Computed values

crystal  symmetry  case  functional  remark  result
amorphous In-Ga-Zn oxide (In:Ga:Zn = 2:3:1)  -  O atom (bonded to 2 In and 1 Ga; to 1 In, 1 Ga and 1 Zn without the defect; 2.42 Å from the defect) at an O vacancy (charge +2; the missing O was bonded to 3 In; nearest metals In at 2.2 Å, In at 2.4 Å, In at 2.7 Å, Ga at 2.8 Å and Zn at 3.3 Å)  HSE06 on r2SCAN geometries  such values missed their lab check; a learned potential made the glass  ¹⁷O C_Q 6.42 MHz
the gas-phase ion-pair formation e⁻ + ZnCl2(NCMe) → ZnCl2⁻ + MeCN⁺ + e⁻  -  NCMe: acetonitrile  CCSD(T)//ωB97X-D3(BJ)  not checked against measurements  thermochemical reaction threshold ΔE(0 K) 11.78 eV
Co  P63/mmc  S migration by the interstitial mechanism, ferromagnetic, at the highest saddle for diffusion in three dimensions, S next to 9 Co  RPBE  -  energy ħω of the lower of the two S modes transverse to the diffusion path (frozen lattice) 65 meV; higher vibrational energy ħω of S perpendicular to the migration path (host atoms fixed) 65 meV
reaction Si2H6* → 2 SiH3* on Si-terminated tetragonal WSi2(112) precovered with 4.0 N(CH3)2 per nm²  -  1.24 nm² of surface per periodic cell  RPBE//rev-vdW-DF2  not checked against measurements  ΔrE for separately adsorbed species 0.41 eV
a-HfF4  -  ligand transfer F* + SiCl2(CH3)2 → Cl* + SiFCl(CH3)2, which hands Cl to a top Hf atom (originally bonded to 6 F), simulation cell with a 1.39 nm² cross-section parallel to the surface  ωB97M-V//r2SCAN+rVV10  r2SCAN+rVV10 missed its lab check on barriers; a more strongly bound state lies off this path; one site of one small amorphous model  effective activation energy Ea,eff (largest uphill climb from any state to a later one, desorption included) 0.78 eV
the reaction Cu(CF2C(O)CHC(CF3)O)(hfac)* → Cu(CF2C(O)CHC(CF3)O)* + hfac* on Al/Cu-terminated η2-CuAl(001) (axes b < c < a)  -  hfac: hexafluoroacetylacetonate  RPBE//rev-vdW-DF2  this method puts whole depositions too far uphill  ΔrE for separately adsorbed species -0.60 eV
CoSi2  Fm-3m  diffusion of interstitial Re  RPBE on r2SCAN geometries  not checked against measurements  migration barrier in all three dimensions 2.79 eV; solution energy at the highest saddle point, relative to bulk Re 3.31 eV
bare AlN(10-10)  -  ordered monolayer of the carboxylic acid C19H38O2 (R-COOH → RCOO* + H*, R = octadecyl, H* on a surface anion), 3.24 molecules per nm², 1 per cell  optB88-vdW on rev-vdW-DF2 geometries  not checked against measurements  energy change per molecule on reaction of the gas with the uncoated surface (negative if energy is released) -6.63 eV
H/3C-SiC(001)-2×1  -  reaction AlCH3(g) + H* → AlH(CH3)* (insertion in a surface bond) at a surface Si atom, cell cross-section 1.52 nm² parallel to the surface  rev-vdW-DF2//r2SCAN+rVV10  not checked against measurements  E_ads before reaction (negative = bound) -0.45 eV; overall reaction energy, from the separated reactants to the product -1.57 eV
cyclo[C(CH2CH2)CHCHCHCH] adsorbed on Al/Ru-terminated RuAl(110)  -  -  rev-vdW-DF2  -  smallest bond length between C of the adsorbate and Ru of the surface 2.13 angstrom; smallest bond length between H of the adsorbate and Ru of the surface 1.95 angstrom; smallest bond length between C of the adsorbate and Al of the surface 2.44 angstrom; r(C–H) within the adsorbate 1.17 angstrom; longest C–C bond in the adsorbed species 1.55 angstrom
N vacancy near the interface of Si3N4 on the polar faces of Al0.25Ga0.75N  -  5.9 Å into the Al0.25Ga0.75N from interface 2, the N face, (000-1), of Al0.25Ga0.75N against Si3N4, total charge +1, reaction: the N vacancy + H2 → 2 H on its cations  HSE  one path at one site in one model; not checked against measurements  reverse barrier 2.17 eV
the reaction SiCl4* → SiCl3* + Cl* on Si-terminated tetragonal MoSi2(112) precovered with 8.1 CO per nm²  -  1.24 nm² cell  harmonic transition-state theory on optB88-vdW//rev-vdW-DF2  the same calculation in rev-vdW-DF2 missed its lab check on clean surfaces' barriers; the surface itself rearranges; the layer rearranges into a lower form than its reference; an adsorbed state may be short-lived; the layer has a lower arrangement that the search missed; counts from the reactant's rearranged layer; the top may be too high, as its layer is in a higher form than the reactant's; may include a further rebuilding of the surface; may be too fast, as any rise to the separated fragments isn't counted  base-10 logarithm of the forward reaction rate constant in s⁻¹ at 200 °C 0.5; base-10 logarithm of the forward reaction rate constant in s⁻¹ at 300 °C 2.5; base-10 logarithm of the forward reaction rate constant in s⁻¹ at 400 °C 3.9